First-principles data

La3Ga2CrO9 [P-3m1]
functional: r²SCAN+U
energy above hull: 42 meV/atom
density: 7.14 g/cm³

Tl2NbBr4Cl2 [C2/m, #12]
functional: r²SCAN+rVV10
energy above hull: 2 meV/atom
cohesive energy: 3.41 eV/atom
density: 5.66 g/cm³
formation energy with spin-orbit coupling: -1.144 eV/atom